DFT results

Calculations on rhombohedral MnPd3O8 (R-3m) with r2SCAN meta-GGA yield an n-type DOS effective mass of 4.3 m0, a CB effective density of states at 300 K of 2.3e+20 cm^-3, a spacing of the two lowest conduction bands in the spin channel of the CBM of 0.00 eV, a m_h of 12 m0, a m*_DOS,h of 14 m0 and an effective density of states for holes at T = 300 K of 1.4e+21 cm^-3.
Calculations on tetragonal CdMnIn4Se8 (P-4) with r²SCAN+rVV10 yield an n-type DOS effective mass of 0.17 m0, a CB effective density of states at 300 K of 1.8e+18 cm^-3, a spacing of the two lowest conduction bands in the spin channel of the CBM of 0.81 eV, a m_h of 2.1 m0, a m*_DOS,h of 3.0 m0 and an effective density of states for holes at T = 300 K of 1.3e+20 cm^-3.
Calculations on monoclinic Tl3CrF6 (P21/c) with r²SCAN+U yield an n-type DOS effective mass of 0.78 m0, a CB effective density of states at 300 K of 1.7e+19 cm^-3, a spacing of the two lowest conduction bands in the spin channel of the CBM of 0.00 eV, an energy offset to the CBM of the other spin channel of 0.14 eV, a m_h of 5.6 m0 and a m*_DOS,h of 4.5 m0.
With r²SCAN+U, we obtain for triclinic Bi2MnGaO6 (P1) an n-type DOS effective mass of 1.5 m0, a CB effective density of states at 300 K of 4.4e+19 cm^-3, a spacing of the two lowest conduction bands in the spin channel of the CBM of 1.56 eV, an energy offset to the CBM of the other spin channel of 1.33 eV, a m_h of 1.6 m0 and a m*_DOS,h of 1.3 m0.
Calculations on Mn5Cr3O16 (Cm) with r²SCAN+U yield an n-type DOS effective mass of 1.9 m0, a CB effective density of states at 300 K of 6.7e+19 cm^-3, a spacing of the two lowest conduction bands in the spin channel of the CBM of 0.18 eV, an energy offset to the CBM of the other spin channel of 1.48 eV, a m_h of 3.1 m0 and a m*_DOS,h of 2.2 m0.
With r²SCAN+rVV10, we obtain for monoclinic C5H12ClN (P21/c) an n-type DOS effective mass of 5.4 m0, a CB effective density of states at 300 K of 3.1e+20 cm^-3, a gap to the next-higher conduction band of 0.00 eV, a m_h of 5.8 m0, a m*_DOS,h of 7.7 m0 and an effective density of states for holes at T = 300 K of 5.4e+20 cm^-3.
With r²SCAN+rVV10, we obtain for monoclinic Rb3La2SmS6 (C2/m) an n-type DOS effective mass of 1.5 m0, a CB effective density of states at 300 K of 4.4e+19 cm^-3, a gap to the next-higher conduction band of 0.31 eV, a m_h of 1.3 m0, a m*_DOS,h of 2.4 m0 and an effective density of states for holes at T = 300 K of 9.4e+19 cm^-3.
Calculations on triclinic Cu3(P2O7)2 (P-1) with r2SCAN meta-GGA yield an n-type DOS effective mass of 14 m0, a CB effective density of states at 300 K of 1.3e+21 cm^-3, a spacing of the two lowest conduction bands in the spin channel of the CBM of 0.00 eV, a m_h of 13 m0, a m*_DOS,h of 14 m0 and an effective density of states for holes at T = 300 K of 1.3e+21 cm^-3.
With r2SCAN meta-GGA, we obtain for Ba2PoF8 (Imm2) an n-type DOS effective mass of 5.6 m0, a CB effective density of states at 300 K of 3.3e+20 cm^-3, a gap to the next-higher conduction band of 1.13 eV, a m_h of 3.8 m0, a m*_DOS,h of 6.0 m0 and an effective density of states for holes at T = 300 K of 3.6e+20 cm^-3.
With r²SCAN+U, we obtain for BaDy2CoO5 (Pnma) an n-type DOS effective mass of 4.7 m0, a CB effective density of states at 300 K of 2.5e+20 cm^-3, a spacing of the two lowest conduction bands in the spin channel of the CBM of 0.00 eV, a m_h of 38 m0, a m*_DOS,h of 20 m0 and an effective density of states for holes at T = 300 K of 2.3e+21 cm^-3.
With r2SCAN meta-GGA, we obtain for monoclinic YBiO2Se (P21/m) an n-type DOS effective mass of 1.7 m0, a CB effective density of states at 300 K of 5.7e+19 cm^-3, a gap to the next-higher conduction band of 0.46 eV, a m_h of 0.81 m0, a m*_DOS,h of 1.2 m0 and an effective density of states for holes at T = 300 K of 3.3e+19 cm^-3.
Calculations on rhombohedral PdBrF (R-3m) with r²SCAN+rVV10 yield an n-type DOS effective mass of 1.2 m0, a CB effective density of states at 300 K of 3.2e+19 cm^-3, a gap to the next-higher conduction band of 0.30 eV, a m_h of 24 m0, a m*_DOS,h of 25 m0 and an effective density of states for holes at T = 300 K of 3.1e+21 cm^-3.